hydroxylated monoclinic ZrO2(-111), with 4.5 bridging OH per nm², carrying the product of O-H* + MoO2(acac)2 → O-MoO2(acac)* + Hacac, reaction MoO2(acac)* + H2 → (MoO2(acac)·H2)* (with its H-H bond parted), 1.33 nm² of surface per supercell by r²SCAN+rVV10 (remark: its electronic state is in doubt) -> length of the new H-O bond in the product (shorter of two) 0.96 Å, length of the new H-O bond in the product (longer of two) 0.96 Å
amorphous MoO3 with 4.1 OH per nm² (a model of molybdenum's native oxide), carrying the product of MoOCl4 → MoOCl3* + Cl*, reaction MoOCl3* + H2 → MoHCl3(OH)*, 1.46 nm² cell by r²SCAN+rVV10 (remark: one patch of a glass that a learned potential made; the precursor's own reaction is doubtful) -> bond distance of the new H-O bond in the final state 0.96 Å, bond distance of the new Mo-H bond in the final state 1.63 Å
Cu2O(100) with 5.6 bridging OH per nm² (a model of copper's native oxide), carrying the product of O-H* + MoO2(acac)2 → O-MoO2(acac)* + Hacac, reaction MoO2(acac)* + H2 → MoHO(OH)(acac)*, 1.43 nm² of surface per supercell by r²SCAN+rVV10 (remark: the precursor's own reaction is doubtful) -> bond distance of the new H-O bond in the final state 0.97 Å, bond distance of the new Mo-H bond in the final state 1.71 Å
TiN(111), with a full layer of O in the places of the next N, and H on one O in three, carrying the product of O-H* + Ru(EtCp)(NC4H4) → O-Ru(EtCp)* + pyrrole, reaction Ru(EtCp)* + H2 → RuH(EtCp)* + H* (with that H on an atom that held the fragment), 0.93 nm² of surface per supercell by r²SCAN+rVV10 (remark: the precursor's own reaction is doubtful) -> bond distance of the new H-O bond in the final state 1.05 Å, bond distance of the new Ru-H bond in the final state 1.66 Å